MACE-MPA-0 (machine-learned potential) predicts that CaB2O4 [Cccm] has a shear modulus (Hill average) of 62.07 GPa, a Young's modulus (Hill average) of 154.9 GPa, a Poisson's ratio (Hill average) of 0.248, a longitudinal speed of sound in a polycrystal of 7.886 km/s, a transverse speed of sound in a polycrystal of 4.567 km/s and an elastic Debye temperature of 700.0 K.
PET-MAD-S 1.6 (machine-learned potential) gives CdHg2La [Fm-3m] (on the lattice of LaHg2Tl) a shear modulus (Hill average) of 13.65 GPa, a Young's modulus (Hill average) of 37.28 GPa, an elastic constant C11 of 63.76 GPa, an elastic constant C12 of 37.48 GPa, an elastic constant C44 of 14.00 GPa and a Poisson's ratio (Hill average) of 0.366.
PET-MAD-S 1.6 (machine-learned potential) gives Pb5GeSe3S3 [P4/mmm] a shear modulus (Hill average) of 25.34 GPa, a Young's modulus (Hill average) of 65.52 GPa, an elastic constant C11 of 89.41 GPa, an elastic constant C12 of 56.16 GPa, an elastic constant C13 of 15.97 GPa and an elastic constant C33 of 119.6 GPa.
PET-MAD-S 1.6 (machine-learned potential) gives AsNNbTa [Cm] a shear modulus (Hill average) of 142.9 GPa, a Young's modulus (Hill average) of 351.3 GPa, a Poisson's ratio (Hill average) of 0.229, a longitudinal speed of sound in a polycrystal of 6.142 km/s, a transverse speed of sound in a polycrystal of 3.641 km/s and an elastic Debye temperature of 498.5 K.